- ordered In0.2Ga0.8N [R3m]: PET-OMat-S (machine-learned potential) elastic constant C44 77.83 GPa
- MoZrN2 [P-6m2]: PET-OMAD-S (machine-learned potential) elastic constant C44 132.0 GPa